Computed values

Crystal; Space group; Method; Result
YPd₂Ga₂; No. 139; r2SCAN meta-GGA; "ε1 at 633 nm -9.4; imaginary part of the dielectric function at 633 nm 7.9"
MgC₂₀N₂F₂₈; No. 2; HSE06 hybrid DFT; calculated band gap 5.1 eV